DFT results

r2SCAN-D4//PBE0-D3(BJ) run on the gas-phase reaction Cu(OMe) → Cu + OMe (remark: not checked against measurements) finished: ΔH_diss(298 K) of the bond = 242.6 kJ/mol
optB88-vdW//rev-vdW-DF2 run on reaction MoHCp(CO)3(g) + 5 H2O(g) → Mo(s) + 8 CO(g) + 8 H2(g) (remark: this method missed its lab check, putting depositions too far uphill) finished: ΔE_elec of reaction = 10.00 eV, Gibbs free energy of reaction at 200 °C and 1 bar partial pressure of each gas = 1.80 eV, Gibbs free energy of reaction at 300 °C and 1 bar partial pressure of each gas = 0.46 eV, Gibbs free energy of reaction at 400 °C and 1 bar partial pressure of each gas = -0.89 eV
r²SCAN run on antipolar orthorhombic (Pbca) HfO2 with Al on 12.5% of the cation sites and compensating vacancies on 3.12% of the O sites, with the dopants filling adjacent cation planes in turn, normal to the polar phase's b axis, stress-free, Hf28Al4O62 cell (remark: not checked against measurements) finished: total energy difference with respect to the polar Pca2_1 polymorph = 11.0 meV per formula unit
HSE06 on r2SCAN geometries run on amorphous InGaZnO4 of low density (5.24 g/cm³), Zn atom (neighbours O at 1.90, 1.98, 1.99 and 2.20 Å; nearest metal Zn at 3.06 Å; 2.6 Å from the defect) at interstitial H (charge +1; as a hydroxyl; nearest metals Zn at 2.6 Å, In at 2.6 Å, In at 2.7 Å, Zn at 2.9 Å and Zn at 3.1 Å) (remark: such values missed their lab check; a learned potential made the glass) finished: C_Q(⁶⁷Zn) = 29.1 MHz, electric field gradient asymmetry parameter = 0.06
r2SCAN+rVV10 run on AlN(10-10), with one NH2 on each top Al and one H on each top N, reaction N-AlMe2* + N2H4 → N-AlMe(NHNH2)* + CH4 (co-reactant's ligand exchange; following N-H* + AlMe3 → N-AlMe2* + CH4; the grafted Al is bonded to one N and one NH2 of the surface), 0.93 nm² cell (remark: this method missed its lab check on barriers; a higher saddle may lie on the way; the saddle covers only part of the step) finished: Ea from the adsorbed state = 2.07 eV, ETS − E(separated reactants) = 1.51 eV, reverse activation energy from the adsorbed products = 2.26 eV, overall energy barrier including desorption (largest rise from any state to a later one) = 2.07 eV
ωB97M-V//ωB97X-D3(BJ) run on gas-phase dissociation SnMe3Et⁺ → SnMe3⁺ + C2H5 (remark: not checked against measurements) finished: ΔE of dissociation at 0 K = 0.97 eV
r2SCAN-D4//ωB97X-D3(BJ) run on I⁻ formation from gaseous GeHI2 by electron-induced ion-pair dissociation, leaving GeHI⁺ (remark: not checked against measurements) finished: thermochemical threshold Eth(0 K) = 7.43 eV
r2SCAN+rVV10 run on Hf(OEt)4 adsorbed on TiN(111), with a full layer of O in the places of the next N, coverage 0.68 per nm², intact (remark: an idealized termination; at best metastable, as a reacted form is lower in r2SCAN+rVV10; a bond of the surface opens) finished: min. d(Hf–O), adsorbate Hf to surface O = 2.51 angstrom, min. d(O–Ti), adsorbate O to surface Ti = 1.88 angstrom, maximum adsorption-induced Hf–O bond length change = 0.239 angstrom, maximum adsorption-induced C–O bond length change = 0.057 angstrom, largest change in carbon-carbon bond length on adsorption = -0.010 angstrom
r2SCAN molecular dynamics run on bare Ru(0001), one impact of a neutral 25 eV Ar atom, incident along the normal, aimed at a point 0.1 Å from the highest Ru atom, on a line that passes 0.10 Å from Ru at the top and 1.48 Å from Ru 2.0 Å below the top, slab at 0 K, depths below the host's highest atom, negative above it (remark: one trajectory, not a mean) finished: distance of the incident particle from the nearest target atom 1.2 fs into the simulation = 4.12 angstrom, distance of the incident particle from the nearest target atom 7.1 fs into the simulation = 3.47 angstrom, distance of the incident particle from the nearest target atom 13 fs into the simulation = 2.82 angstrom, distance of the incident particle from the nearest target atom 19 fs into the simulation = 2.17 angstrom, distance of the incident particle from the nearest target atom 25.5 fs into the simulation = 1.57 angstrom, distance of the incident particle from the nearest target atom 28.4 fs into the simulation = 1.48 angstrom
r²SCAN run on regular Si-Si bond with added F near the interface of SiO2 on Si(001), 0.2 Å into the amorphous SiO2 from interface 2 (remark: one site in one model; not checked against measurements) finished: F binding energy for a Fermi level at the top of the Si valence band, measured from interstitial F lying 7.0 Å into the Si (positive means bound) = 0.89 eV
r2SCAN on HSE06 geometries run on quartz (SiO2) (P3221, No. 154), pair made of a carbon-for-oxygen substitution and a tin-for-silicon substitution, charge +1, spin 1/2, about C1 symmetry, nucleus: Si with 4 O at 1.59 to 1.70 Å, 2.93 Å from the atom with the most spin (remark: this charge is never the stable one) finished: ∫(ρ↑ − ρ↓) dV over the atom's Voronoi cell = 0.008 electrons
DLPNO-CCSD(T)/CBS//B3LYP-D4 plus ωB97M-V/SMD solvation run on Si–Si bond rupture in aqueous medium with HF as the etching species (silicon represented by the cluster SiH2(OH)–SiH2SiH3), 3 further explicit waters, etchant at 1 mol/L, an alternative to the lowest path found, associative path (remark: this method missed its lab check) finished: free energy of activation ΔG_act (25 °C, max. rise from reactants or any prior minimum) = 86.9 kJ/mol